First-principles data

Q: What does optB88-vdW//rev-vdW-DF2 give for the reaction HI* → H* + I* on Al-terminated γ-TiAl(110) precovered with 7.3 I per nm² (1.37 nm² cell) (remark: the same calculation in rev-vdW-DF2 missed its lab check on clean surfaces' barriers; the layer has a lower arrangement that the search missed; the surface itself rearranges; counts from the reactant's rearranged layer; the search may have missed a lower arrangement of the layer; may include a further rebuilding of the surface)?
A: The ETS relative to the gas-phase reactant is 0.08 eV.

Q: What does r2SCAN ΔSCF give for a hafnium-on-aluminum substitution next to a zirconium-on-aluminum substitution in alpha-Al2O3 [No. 167] (charge 0, atom: Hf with 6 O at 2.06 to 2.15 Å and 1 Zr at 2.60 Å, part of the defect) (remark: such values missed their lab check, which had only other elements; the frozen core may make Hf's shifts 10 to 20% too large)?
A: The Hf 4f initial-state CLS vs. Hf_Al (q = +1) is -2.30 eV.

Task: estimate the optB86b-vdW on r2SCAN geometries result for an interstitial cadmium atom in Ti5Si3 (titanium silicide) [No. 193] (remark: not checked against measurements; it pushes an atom of Si off its site).
Answer: dissolution energy of Cd, referenced to bulk Cd 2.23 eV

Task: estimate the BEEF-vdW on rev-vdW-DF2 geometries result for an ordered monolayer of the carboxylic acid C13H10O2 (R-COOH → RCOO* + ½ H2, R = biphenyl-4-yl) on (100) face of bare copper (5.26 molecules per nm², 2 per cell) (remark: not checked against measurements).
Answer: energy of reaction per attached molecule starting from the unfunctionalised substrate and the gas (negative if downhill) -0.82 eV and work function Φ of the uncoated substrate 4.74 eV